Simulation summary

formula, system, method, remark, reaction enthalpy at 298 K [eV]
reaction Pt(acac)2(g) + 1/2 Si2H6(g) → PtSi(s) + 2 CH3C(O)CHCCH2(g) + 1/2 H2(g) + 2 H2O(g), acac: acetylacetonate, ωB97M-V with measured sublimation enthalpies and rev-vdW-DF2's formation energy of the solid, this method missed its lab check, -0.06
reaction TiBr4(g) + 8 SiH3Cl(g) → TiSi2(s) + 2 SiBr2(g) + 4 SiCl2(g) + 12 H2(g), -, CCSD(T) with measured sublimation enthalpies and rev-vdW-DF2's formation energy of the solid, -, 7.97
reaction Rh(acac)(CO)2(g) + 6 H2O(g) → Rh(s) + 3 CO2(g) + 4 CO(g) + 19/2 H2(g), acac: acetylacetonate, CCSD(T) with measured sublimation enthalpies, -, 5.00
reaction Mo((CH3)3CN)2(N(CH3)2)2(g) + NH3(g) → Mo(s) + 5 HCN(g) + 7 CH4(g), -, ωB97M-V with measured sublimation enthalpies, this method missed its lab check, 2.50
the reaction 3/2 [RhCl(CO)2]2(g) + 11/4 Si2H6(g) → Rh3Si4(s) + 3/2 SiCl2(g) + 6 CO(g) + 33/4 H2(g), -, ωB97M-V with measured sublimation enthalpies and rev-vdW-DF2's formation energy of the solid, this method missed its lab check, -4.63
reaction Al(C2H5)3(g) + Ni(CO)4(g) → NiAl(s) + 3 C2H4(g) + 4 CO(g) + 3/2 H2(g), -, ωB97M-V with measured sublimation enthalpies and rev-vdW-DF2's formation energy of the solid, this method missed its lab check, 1.98
reaction Ru(tmm)(CO)3(g) + H2(g) → Ru(s) + 2 C2H4(g) + 3 CO(g), tmm: trimethylenemethane, CCSD(T) with measured sublimation enthalpies, -, 1.69
reaction 5 Al(CH3CH(CH2)CH3)3(g) + 2 Co(CO)3(NO)(g) → Co2Al5(s) + 15 CH3C(CH2)CH3(g) + 6 CO(g) + 15/2 H2(g) + 2 NO(g), -, ωB97M-V with measured sublimation enthalpies and rev-vdW-DF2's formation energy of the solid, this method missed its lab check, 8.26
reaction IrH(PF3)4(g) + Al(CH3)3(g) → IrAl(s) + 4 PF3(g) + C2H6(g) + CH4(g), -, ωB97M-V with measured sublimation enthalpies and rev-vdW-DF2's formation energy of the solid, this method missed its lab check, -0.44
reaction WBr5(g) + 9/2 SiH4(g) → WSi2(s) + 5/2 SiBr2(g) + 9 H2(g), -, ωB97M-V with measured sublimation enthalpies and rev-vdW-DF2's formation energy of the solid, this method missed its lab check, -1.68
reaction Ir(MeCp)(chd)(g) + 3/16 chd(g) → Ir(s) + cyclo[C(CH2)CHCHCHCH](g) + C6H6(g) + 9/8 CH4(g), "chd: 1,3-cyclohexadiene", ωB97M(2) with measured sublimation enthalpies, the same calculation in ωB97M-V missed its lab check, 0.60
reaction 1/2 [RhCl(PF3)2]2(g) + 3/2 Al(C2H5)3(g) → RhAl(s) + 1/2 Al(C2H5)Cl2(g) + 2 PF3(g) + 2 C2H4(g) + 2 C2H6(g), -, ωB97M-V with measured sublimation enthalpies and rev-vdW-DF2's formation energy of the solid, this method missed its lab check, -2.31
the reaction 2 Ir(EtCp)(cod)(g) + 9 Al(CH3)3(g) → Ir2Al9(s) + 57/2 C2H4(g) + 9/2 H2(g), "cod: 1,5-cyclooctadiene", ωB97M(2) with measured sublimation enthalpies and rev-vdW-DF2's formation energy of the solid, the same calculation in ωB97M-V missed its lab check, 15.20
reaction Ni(dmap)2(g) + SiHCl3(g) + H2(g) → NiSi(s) + CH3N(CH3)CH2C(CH3)O(g) + CH3CHCH2(g) + CH3NCH2(g) + 3 HCl(g) + H2O(g), dmap: 1-dimethylamino-2-propoxide, ωB97M(2) with measured sublimation enthalpies and rev-vdW-DF2's formation energy of the solid, the same calculation in ωB97M-V missed its lab check, 3.30
reaction Rh(Me-amd)(CO)2(g) + 3 SiH2Cl2(g) → RhSi(s) + 2 SiHCl3(g) + CH3NCCH2(g) + HCN(g) + 2 CO(g) + 7/2 H2(g), "Me-amd: N,N'-dimethylacetamidinate", ωB97M-V with measured sublimation enthalpies and rev-vdW-DF2's formation energy of the solid, this method missed its lab check, 1.16
reaction Ni(acac)2(g) + 4 SiH2I2(g) → NiSi2(s) + 2 CH3C(O)CHCCH2(g) + 2 SiI2(g) + H2(g) + 2 H2O(g) + 4 HI(g), acac: acetylacetonate, ωB97M-V with measured sublimation enthalpies and rev-vdW-DF2's formation energy of the solid, this method missed its lab check, 6.95
the reaction 2 TaCl5(g) + 13/2 [AlH(CH3)2]2(g) → Ta2Al(s) + 5 Al(CH3)3(g) + 4 Al(CH3)2Cl(g) + 3 Al(CH3)Cl2(g) + 13/2 H2(g), -, ωB97M(2) with measured sublimation enthalpies and rev-vdW-DF2's formation energy of the solid, the same calculation in ωB97M-V missed its lab check, -0.92
the reaction MoI4(g) + Si3H8(g) → MoSi2(s) + SiI4(g) + 4 H2(g), -, ωB97M(2) with measured sublimation enthalpies and rev-vdW-DF2's formation energy of the solid, the same calculation in ωB97M-V missed its lab check, -4.36
overall reaction 2 Ru(CO)5(g) + 3 SiH3N(CH3)2(g) → Ru2Si3(s) + 3 CH3NCH2(g) + 10 CO(g) + 6 H2(g), -, ωB97M(2) with measured sublimation enthalpies and rev-vdW-DF2's formation energy of the solid, the same calculation in ωB97M-V missed its lab check, 5.30
the reaction 5 MoI4(g) + 38/3 SiH3Cl(g) → Mo5Si3(s) + 20/3 SiClI3(g) + 3 SiCl2(g) + 19 H2(g), -, CCSD(T) with measured sublimation enthalpies and rev-vdW-DF2's formation energy of the solid, -, -11.92
the reaction Ti(C6H6)2(g) + 3 [Al(CH3)2Cl]2(g) + 9/2 H2(g) → Al3Ti(s) + 3 Al(CH3)Cl2(g) + 2 C6H6(g) + 9 CH4(g), -, ωB97M(2) with measured sublimation enthalpies and rev-vdW-DF2's formation energy of the solid, the same calculation in ωB97M-V missed its lab check, -2.33
reaction Co(acac)3(g) + 2/3 Si3H8(g) → CoSi2(s) + 2 CH3CCH(g) + 3 CH2CO(g) + 3 CO(g) + 37/6 H2(g), acac: acetylacetonate, ωB97M-V with measured sublimation enthalpies and rev-vdW-DF2's formation energy of the solid, this method missed its lab check, 8.92
reaction 3 MoH2Cp2(g) + 1/3 Si3H8(g) → Mo3Si(s) + 6 CpH(g) + 4/3 H2(g), -, ωB97M(2) with measured sublimation enthalpies and rev-vdW-DF2's formation energy of the solid, the same calculation in ωB97M-V missed its lab check, -0.71
reaction TaCp(CO)4(g) + 2 SiH4(g) → TaSi2(s) + 5/2 C2H2(g) + 4 CO(g) + 4 H2(g), -, ωB97M-V with measured sublimation enthalpies and rev-vdW-DF2's formation energy of the solid, this method missed its lab check, 5.08
the reaction NbCp(CO)4(g) + Si2Cl6(g) + 23/6 H2(g) → NbSi2(s) + 5/3 CH3CCH(g) + 4 CO(g) + 6 HCl(g), -, ωB97M-V with measured sublimation enthalpies and rev-vdW-DF2's formation energy of the solid, this method missed its lab check, 6.48
reaction 6 Al(CH3CH(CH2)CH3)3(g) + Ru(dmbd)(CO)3(g) → RuAl6(s) + dmbd(g) + 9 CH3CH(CH3)CH3(g) + 9 CH3C(CH2)CH3(g) + 3 CO(g), "dmbd: 2,3-dimethylbutadiene", CCSD(T) with measured sublimation enthalpies and rev-vdW-DF2's formation energy of the solid, -, -0.22
reaction 5 Nb(CH3O)5(g) + 3 SiHCl3(g) → Nb5Si3(s) + 25 CO(g) + 69/2 H2(g) + 9 HCl(g), -, CCSD(T) with measured sublimation enthalpies and rev-vdW-DF2's formation energy of the solid, -, 38.85
decomposition of Ni(PF3)4(g) into Ni(s) and 4 PF3(g), -, ωB97M-V with measured sublimation enthalpies, this method missed its lab check, 1.01
reaction 9 Cu(P(CH3)3)Cp(g) + 13 [Al(CH3)2Cl]2(g) → Cu9Al4(s) + 9 AlCp(g) + 13 Al(CH3)Cl2(g) + 9 P(CH3)3(g) + 39 CH3(g), -, ωB97M-V with measured sublimation enthalpies and rev-vdW-DF2's formation energy of the solid, this method missed its lab check, 88.89
the reaction Ni(iPr-dad)2(g) + 3 AlH3(N(CH3)3)(g) → NiAl3(s) + 4 CH3CH(CH3)NCH2(g) + 3 N(CH3)3(g) + 5/2 H2(g), "iPr-dad: 1,4-diisopropyl-1,4-diazabutadiene", ωB97M(2) with measured sublimation enthalpies and rev-vdW-DF2's formation energy of the solid, the same calculation in ωB97M-V missed its lab check, -0.44